Calculated properties

formula & symmetry & case & theory & remark & result \\
\hline
Ce-doped polar orthorhombic Hf$_{0.5}$Zr$_{0.5}$O$_{2}$ (Pca2₁) with Ce on 6.25% of cation sites & - & film orientation (111), +1% biaxial strain, single quasi-random Hf$_{15}$Zr$_{15}$Ce$_{2}$O$_{64}$ supercell, lowest unconstrained path located for switching 32 formula units & HSE06 on r2SCAN+rVV10 geometries & - & calculated band gap (at the transition state) 4.08 eV \\
WSe$_{2}$/Ga$_{2}$Se$_{3}$ heterobilayer with polar α-In$_{2}$Se$_{3}$-type Ga$_{2}$Se$_{3}$ & - & (2×2)/(√3×√3)R30° supercell, polar layer strained to match, polarization pointing away from WSe$_{2}$ on its octahedral side & rev-vdW-DF2 & not checked against measurements & interlayer binding energy E$_{b}$ 16.69 meV/Å^2; interlayer spacing d (between the facing atomic planes) 3.410 Å \\
CH$_{3}$NCH$_{2}$ adsorbed on the N/Ti-terminated TiN(100) surface & - & - & rev-vdW-DF2 & - & adsorption-induced change in zero-point energy 0.04 eV; Bader charge on the adsorbate (net) -0.14 e; work-function difference between the surface with and without the adsorbate, one adsorbate per 1.07 nm² -0.45 eV; highest harmonic vibrational frequency of the adsorbate 3079 cm⁻¹ \\
the gas-phase dissociative ionization e⁻ + P(SiH3)3 → P(SiH3)2⁺ (rearranged) + SiH3 + 2 e⁻ & - & - & CCSD(T)//ωB97X-D3(BJ) & not checked against measurements & thermochemical onset at 0 K 10.51 eV \\
surface decomposition of RuCl₄* to RuCl₃* + Cl* on the Al termination of RuAl(100) & - & - & harmonic transition-state theory on rev-vdW-DF2 & this method missed its lab check on barriers & log10(k$_{f}$/s⁻¹) at 200 °C 7.6; log10(k$_{f}$/s⁻¹) at 300 °C 8.6; log10(k$_{f}$/s⁻¹) at 400 °C 9.2; log10 of the reactive sticking coefficient at 300 °C 0.0 \\
non-crystalline In–Ga–Zn oxide with [In]:[Ga]:[Zn] = 2:1:2 & - & Ga atom (bonded to 5 O; 3.61 Å from the defect) at interstitial H (charge -1; as H on metal; nearest metals Ga at 1.6 Å, Ga at 2.1 Å, Zn at 2.9 Å, Ga at 3.2 Å and Ga at 3.2 Å) & HSE06 on r2SCAN geometries & such values missed their lab check; a learned potential made the glass; usually not the lowest form at this charge; the sign means little, as η is near 1 & ⁷¹Ga quadrupolar coupling constant C_Q -12.4 MHz \\
RuSi & Pm$\bar{3}$m & boron diffusing interstitially, rate-limiting transition state for 3D diffusion, B with 3 Si and 2 Ru neighbors & r2SCAN meta-GGA & rough, from a coarse k-mesh & relaxation volume 13.7 Å^3 \\
orthorhombic Hf0.5Zr0.5O2(100) on amorphous SiO2 & - & mean line of the regular O atoms inside the amorphous SiO2 in a stack & r2SCAN ΔSCF on HSE06 geometries & one small model of the interface; the alloy is an ordered stand-in; includes this model's interface dipole & shift in oxygen 1s binding energy from the average for atoms inside the orthorhombic-phase Hf$_{0.5}$Zr$_{0.5}$O$_{2}$ 1.93 eV \\